Simulation summary

Task: estimate the PET-MAD (a learned potential, unrelaxed) result for silicon contacted by amorphous Ti0.50Si0.50 (sample 10) with P in place of Si at site 1 of plane 4 (4 neighboring Si atoms).
Answer: segregation energy ΔE_seg vs. bulk -0.121 eV

Task: estimate the PET-MAD (a learned potential) result for a (10-14) grain boundary in Ru, second form, with its roomy atom taken out, in a 3-fold cell.
Answer: segregation energy per defect 0.455 eV, E_GB 2.11 J/m2 and GB excess volume 0.421 angstrom

Task: estimate the PET-MAD (a learned potential) result for I hopping along S(for O)-Ge(for Si⁴⁺)-O in amorphous SiO2, model A (around 116: Si-O-Si 154° and 141°).
Answer: E_form vs. the atom in crystalline Si -0.00819 eV and migration energy 0.44 eV

Q: What does r2SCAN meta-GGA give for sample 4 of Si0.5Ge0.5 contacted by amorphous Ti0.50(Si,Ge)0.50 with the Si atom at site 1 of plane 3 (adjacent to 3 Ge and 1 Si) replaced by In?
A: The volume increase due to the dopant is 3.55 Å³, the energy retained once the dopant has been removed is 0.0011 eV and the magnitude of the volume change remaining once the dopant is removed is 0.63 Å³.

Q: What does PET-MAD (a learned potential, unrelaxed) give for silicon contacted by amorphous Ti0.50Si0.50 (sample 11) with S in place of Si at site 1 of plane 3 (4 neighboring Si atoms)?
A: The segregation energy ΔE_seg vs. bulk is -0.687 eV.

Task: estimate the LDA (SIESTA, on a learned potential's structure, single-ζ) result for the Σ3 twist (110) molybdenum grain boundary with an impurity S atom occupying interstice 1.
Answer: grain boundary specific resistivity 1.182 fΩ m²

Task: estimate the PET-MAD (a learned potential) result for N hopping along CH2(for O)-Al(for Si⁴⁺)-O at a Si(110)/SiO2 interface, model A (around 29: Si-O-Si 143° and 157°) at -1.2% strain.
Answer: E_form vs. the atom in crystalline Si -2.56 eV and reaction energy of the hop 7.06 eV

Q: What does a tunnelling model on r2SCAN (VASP, unrelaxed) give for the sulfur dopant replacing germanium at site 7 of plane 1, next to 3 Ti, 2 Ge and 1 Si atoms, in an amorphous Ti0.50(Si,Ge)0.50 contact to Si0.5Ge0.5 (wide sample 3)?
A: The log₁₀(ρ_c in Ω·cm²) is -9.08.